HfTi₂ZrO₈ (P422) | DFT (r2SCAN) (remark: doubtful: the cell and its end members may not have kept one structure) | alloy formation enthalpy from the P4̄2m parent compounds Hf₃ZrO₈ and Ti₃ZrO₈: -44.61 meV per atom